Simulation summary

1. ordered Mg0.5Cd0.5O [P4/nmm]: rev-vdW-DF2 lowest optical phonon at the zone centre (negative if imaginary) 79.62 cm⁻¹
2. BiInSe3, isolated sheet: LDA lowest optical phonon at the zone centre (negative if imaginary) 36.46 cm⁻¹
3. Al4P2AsSb [P-42m], uniaxial [110] strain of -3.6%: PBE lowest optical phonon at the zone centre (negative if imaginary) 84.40 cm⁻¹
4. antifluorite Mg2Sn [Fm-3m]: MS2 lowest optical phonon at the zone centre (negative if imaginary) 191.4 cm⁻¹
5. In5AlP6 [P-4m2]: PET-MAD-S 1.6 (machine-learned potential) lowest optical phonon at the zone centre (negative if imaginary) 49.21 cm⁻¹
6. wurtzite GaAs [P63mc], -2.4% uniaxial strain along [1-100]: r²SCAN lowest optical phonon at the zone centre (negative if imaginary) 59.31 cm⁻¹
7. CdHg2Zn2Te5 [Imm2], uniaxial [100] strain of +1.5%: PET-OMAD-S+D3(BJ) (machine-learned potential) lowest optical phonon at the zone centre (negative if imaginary) 10.99 cm⁻¹
8. In4AsN3 [P-43m], uniaxially strained by +2.25% along [111], zero transverse strain: PBE lowest optical phonon at the zone centre (negative if imaginary) 82.79 cm⁻¹
9. CaGaSnH [P3m1]: PET-OMAD-S (machine-learned potential) lowest optical phonon at the zone centre (negative if imaginary) 133.9 cm⁻¹
10. TeSe [P4/mmm], -1.5% uniaxial strain along [110]: PBEsol lowest optical phonon at the zone centre (negative if imaginary) 88.19 cm⁻¹
11. CaCdAsI [P-6m2]: PBEsol lowest optical phonon at the zone centre (negative if imaginary) -61.59 cm⁻¹
12. β-InSe [P63/mmc], (0001)-plane biaxial strain: -3%: PET-OMAD-S+D3(BJ) (machine-learned potential) lowest optical phonon at the zone centre (negative if imaginary) 17.66 cm⁻¹